Simulation summary

## tungsten silicide (WSi2) in I4/mmm, #139, neutral V_W center, rich limits set by the pure elements or spontaneous vacancies, ignoring other compounds
optB86b-vdW on r2SCAN geometries results
remark: not checked against measurements; may not be converged with the cell's size
formation energy in the W-rich limit: 2.93 eV
formation energy in the Si-rich limit: 2.01 eV

## Ta at the Mo/TiN coincidence phase boundary, (110) plane of Mo against the Ti-terminated (111) plane of TiN, one solute atom per 0.98 nm², matched at 14:13 surface cells, rotated by 0.8°, TiN strained by 0.2% and -2.7%
DFT-r2SCAN results
remark: not checked against measurements; an idealized interface, with no sites tried inside the TiN
solute segregation energy to the lowest-energy site from a substitutional site in bulk Mo (negative if bound): 0.08 eV

## a-In–Ga–Zn–O with cation ratio In:Ga:Zn = 1:2:1, O atom (bonded to 1 In and 2 Ga; 3.96 Å from the defect) at interstitial H (charge -1; as a hydroxyl; nearest metals In at 2.5 Å, In at 2.6 Å, In at 2.6 Å, Ga at 2.9 Å and In at 3.0 Å)
DFT-r2SCAN results
remark: not checked against measurements; a learned potential made the glass; it may ionize in a larger cell; metals trap two of the electrons, and in HSE06 such forms are almost never as stable as charge +1; includes a lasting rearrangement of the glass; without the cell's charged background, about 0.2 eV higher per unit of positive charge; with the core hole its sign may differ
O 1s XPS binding energy shift (initial-state approximation) referenced to the mean of all O sites in the defect-free film: -0.46 eV
initial-state ΔBE(O 1s) vs. the same atom without the defect: -0.11 eV

## 4H-carborundum in P63mc, #186, Ca_Si center, 4H polytype, quasi-cubic (k) Si site, charge +1, 3 unpaired electrons
DFT-r2SCAN results
minimum principal value of the onsite force-constant tensor Φii of the calcium atom: 9.5 eV/Å²
on-site force constant of Ca along the intermediate principal axis: 13.0 eV/Å²
on-site spring constant k_max of calcium in the direction of greatest stiffness: 13.2 eV/Å²

## melt-quenched amorphous InGaZnO4 (quench rate 270 K/ps), O atom (bonded to 2 In and 1 Ga; to 3 In and 1 Ga without the defect; 3.84 Å from the defect) at an O vacancy (charge +2; the missing O was bonded to 1 In and 3 Zn; nearest metals Zn at 1.9 Å, Zn at 2.1 Å, In at 2.6 Å, Zn at 2.9 Å and Ga at 3.3 Å)
HSE06 on r2SCAN geometries results
remark: such values missed their lab check; a learned potential made the glass; includes a lasting rearrangement of the glass
¹⁷O QCC (C_Q): 5.39 MHz

## gaseous Mo(cod)(CO)3, name: tricarbonyl(1,5-cyclooctadiene)molybdenum
ωB97M-V//ωB97X-D3(BJ) results
remark: not checked against measurements
vertical ionization energy: 6.91 eV
electron affinity (vertical): 1.06 eV
adiabatic electron affinity (AEA): 1.33 eV
E(neutral) − E(anion) at the anion's equilibrium geometry: 1.68 eV

## the gas-phase dissociative ionization e⁻ + Ge(CH2Ph)Cl3 → GeCl3 + CH2Ph⁺ + 2 e⁻
ωB97M-V//ωB97X-D3(BJ) results
remark: not checked against measurements
reaction threshold energy from thermochemistry at 0 K: 10.02 eV

## bare Pt(111), one impact of a neutral 4 eV Xe atom, incident at 45° from the normal, on a line that passes 1.34 Å from Pt at the top and 1.03 Å from Pt at the top, slab at 0 K, depths below the host's highest atom, negative above it
r2SCAN molecular dynamics results
remark: one trajectory, not a mean
potential energy change ΔV at 1.3 fs along the trajectory: -0.06 eV
potential energy change ΔV at 27.2 fs along the trajectory: -0.10 eV
potential energy change ΔV at 53.6 fs along the trajectory: -0.13 eV
potential energy change ΔV at 80 fs along the trajectory: -0.07 eV
potential energy change ΔV at 107 fs along the trajectory: 0.30 eV
potential energy change ΔV at 136.1 fs along the trajectory: 1.06 eV